Computed values

Task: estimate the rev-vdW-DF2 result for the reaction AlH3(N(CH3)3)* → AlH3* + N(CH3)3* on Al/Cu-terminated θ-CuAl2(101) (remark: the barrier may be far too high, as the path may not begin at the reactant's lowest pose; it probably has a faster way to split).
Answer: stretched Al-N bond length in the TS geometry (bond breaking) 3.19 Å, modulus of the imaginary harmonic frequency of the transition structure on a rigid slab 50 1/cm, net adsorbate charge at the transition state from Bader analysis -0.38 e and ΔE_ZPE‡ for the forward reaction -0.07 eV

Q: What does rev-vdW-DF2 give for the reaction Al(Me-amd)(CH3)* → Al(CH3)* + Me-amd* on Al/Ru-terminated RuAl(110) (Me-amd: N,N'-dimethylacetamidinate)?
A: The stretched Al-N bond length in the TS geometry (bond breaking) is 2.51 Å, the modulus of the imaginary harmonic frequency of the transition structure on a rigid slab is 91 1/cm, the net adsorbate charge at the transition state from Bader analysis is -0.21 e and the ΔE_ZPE‡ for the forward reaction is -0.02 eV.